Simulation summary

crystal  symmetry  case  functional  V/N [Å3/atom]
Cd3HgS3Se  Pm  +3% uniaxial strain along [001]  SevenNet-l3i5 (machine-learned potential)  27.6